Computed values

GGA-PBEsol run on SrInN (space group P4/nmm) finished: incompressibility = 66 GPa
MACE-MPA-0 (machine-learned potential) run on YScTa2O8 (space group #3) finished: incompressibility = 145 GPa
PET-OMAD-S (machine-learned potential) run on MgCuPI (space group #25) finished: incompressibility = 44 GPa
BEEF-vdW run on Ga2Te2S3 (space group C2/m) finished: incompressibility = 13 GPa
PET-OMAD-S+D3(BJ) (machine-learned potential) run on Zn5S2SeTe2 (space group R3m) finished: incompressibility = 64 GPa
GGA-PBEsol run on Fe5CoRh2 (space group #139) finished: incompressibility = 214 GPa
GGA-PBEsol run on SrPdO3 (space group Cmcm) finished: incompressibility = 150 GPa
MACE-MPA-0+D3(BJ) (machine-learned potential) run on Sb2TeSeBr2 (space group #6) finished: incompressibility = 20 GPa